Compound	Symmetry	Case	Functional	Remark	Result
PtPd3SiGe3	Pm, #6	-	DFT-LDA	-	electronic density of states near the Fermi level (within about 0.2 eV) 0.267 states/eV per atom
MnFeNi6	P4/mmm, #123	-	GGA-PBE	-	electronic density of states near the Fermi level (within about 0.2 eV) 0.706 states/eV per atom; spin polarization near EF -39.75 %; maximum atom-resolved spin moment 3.241 μ_B
TaReMo2P4	Pmm2, #25	+2% biaxial strain parallel to (001)	GGA-PBEsol	-	electronic density of states near the Fermi level (within about 0.2 eV) 0.435 states/eV per atom
TaNb2VN4	R3m	at 4.5 GPa	DFT-LDA	-	electronic density of states near the Fermi level (within about 0.2 eV) 0.594 states/eV per atom
Hf2WMoN4	C2/m, #12	P = 3 GPa	r²SCAN	-	electronic density of states near the Fermi level (within about 0.2 eV) 0.234 states/eV per atom
TiCu	R-3m	-	LDA+SOC	-	electronic density of states near the Fermi level (within about 0.2 eV) 1.223 states/eV per atom
Li2InPb	Fm-3m	-	WC	doubtful	electronic density of states near the Fermi level (within about 0.2 eV) 0.373 states/eV per atom; mean magnitude of the group velocity on the Fermi surface 11.06 10⁵ m/s
NiPd	Pm-3m, #221	P = 1.5 GPa	r²SCAN	-	electronic density of states near the Fermi level (within about 0.2 eV) 0.929 states/eV per atom; mean magnitude of the group velocity on the Fermi surface 4.309 10⁵ m/s; spin polarization near EF -76.12 %; maximum atom-resolved spin moment 0.912 μ_B
sodium antimonide	Pmm2, #25	-	r²SCAN	-	electronic density of states near the Fermi level (within about 0.2 eV) 0.251 states/eV per atom; mean magnitude of the group velocity on the Fermi surface 6.919 10⁵ m/s
Mo2WN3	P-6m2, #187	-	DFT-LDA	-	electronic density of states near the Fermi level (within about 0.2 eV) 0.547 states/eV per atom
SrAl2Si2	P-3m1, #164	-	GGA-PBEsol	-	electronic density of states near the Fermi level (within about 0.2 eV) 0.149 states/eV per atom
Cs2NaMnF6	Fm-3m, #225	-	GGA-PBEsol	-	electronic density of states near the Fermi level (within about 0.2 eV) 0.493 states/eV per atom; spin polarization near EF 100 %; maximum atom-resolved spin moment 3.638 μ_B
Pd3Ru2PtSi3	Amm2, #38	-	GGA-PBE	-	electronic density of states near the Fermi level (within about 0.2 eV) 0.546 states/eV per atom
GaInN2	P4/mmm, #123	P = 3 GPa	GGA-PBEsol	doubtful	electronic density of states near the Fermi level (within about 0.2 eV) 0.115 states/eV per atom
SnTiN2	R-3m, #166	P = 15 GPa	GGA-PBEsol	-	electronic density of states near the Fermi level (within about 0.2 eV) 0.173 states/eV per atom; mean magnitude of the group velocity on the Fermi surface 2.765 10⁵ m/s
PdNiGe2	P21/m	+3% biaxial strain in the (001) plane	GGA-PBE	-	electronic density of states near the Fermi level (within about 0.2 eV) 0.297 states/eV per atom
NbMoTiVSi4	Pmm2	-	DFT-LDA	-	electronic density of states near the Fermi level (within about 0.2 eV) 0.525 states/eV per atom
Hf2Ti2NbN5	Imm2, #44	-	DFT-LDA	-	electronic density of states near the Fermi level (within about 0.2 eV) 0.422 states/eV per atom
bismuth oxide	R-3c, #167	lattice fixed to that of Cr2O3	vdW-DF-cx	-	electronic density of states near the Fermi level (within about 0.2 eV) 0.089 states/eV per atom
RuNiAl2	P4/mmm, #123	-	WC	-	electronic density of states near the Fermi level (within about 0.2 eV) 0.352 states/eV per atom; mean magnitude of the group velocity on the Fermi surface 5.282 10⁵ m/s
NbWCN	Pmm2, #25	-4.5% biaxial strain parallel to (010)	r²SCAN	-	electronic density of states near the Fermi level (within about 0.2 eV) 0.116 states/eV per atom; strain energy 118.5 meV/atom; mean biaxial stress (tension positive) -40.69 GPa
TiWPtAl	P4mm, #99	-	TPSS	-	electronic density of states near the Fermi level (within about 0.2 eV) 0.776 states/eV per atom; mean magnitude of the group velocity on the Fermi surface 3.461 10⁵ m/s
AuBiAsBr	R3m, #160	+1.6% strain along [1-100], no Poisson relaxation	DFT-LDA	-	electronic density of states near the Fermi level (within about 0.2 eV) 0.109 states/eV per atom
titanium monosilicide	Cmmm, #65	-	GGA-PBEsol	-	electronic density of states near the Fermi level (within about 0.2 eV) 0.570 states/eV per atom; mean magnitude of the group velocity on the Fermi surface 4.661 10⁵ m/s
Ru3Co2Ga5	R-3m, #166	+3% biaxial strain parallel to (0001)	r²SCAN	doubtful	electronic density of states near the Fermi level (within about 0.2 eV) 0.554 states/eV per atom
BiNb2PS4	P-3m1	-	revPBE	-	electronic density of states near the Fermi level (within about 0.2 eV) 0.310 states/eV per atom
FeB-type hafnium monosilicide	-	uniaxial strain ε = +1% along [100]	r²SCAN	-	electronic density of states near the Fermi level (within about 0.2 eV) 0.211 states/eV per atom; strain energy 0.962 meV/atom; axial stress under uniaxial loading (tensile positive) 1.920 GPa
AlVN2H	P-6m2	-1% biaxial strain in the (0001) plane	GGA-PBEsol	-	electronic density of states near the Fermi level (within about 0.2 eV) 0.256 states/eV per atom; spin polarization near EF -36.26 %; maximum atom-resolved spin moment 0.627 μ_B; strain energy 2.773 meV/atom; mean biaxial stress (tension positive) -4.904 GPa
WMn	Cmmm, #65	-	PW91	-	electronic density of states near the Fermi level (within about 0.2 eV) 0.867 states/eV per atom; mean magnitude of the group velocity on the Fermi surface 4.574 10⁵ m/s; spin polarization near EF 37.56 %; maximum atom-resolved spin moment 1.401 μ_B
IrRhAl2	P4/mmm, #123	+2% biaxial strain parallel to (001)	revTPSS	-	electronic density of states near the Fermi level (within about 0.2 eV) 0.312 states/eV per atom; mean magnitude of the group velocity on the Fermi surface 4.083 10⁵ m/s; strain energy 12.70 meV/atom; mean biaxial stress (tension positive) 7.552 GPa
AuZr2	I4/mmm, #139	lattice fixed to that of CuZr2	rev-vdW-DF2	-	electronic density of states near the Fermi level (within about 0.2 eV) 0.508 states/eV per atom
NbVO4	Cmmm, #65	uniaxial strain ε = +2.25% along [001]	GGA-PBEsol	-	electronic density of states near the Fermi level (within about 0.2 eV) 0.651 states/eV per atom; spin polarization near EF 86.18 %; maximum atom-resolved spin moment 1.561 μ_B; strain energy 4.400 meV/atom; axial stress under uniaxial loading (tensile positive) 5.152 GPa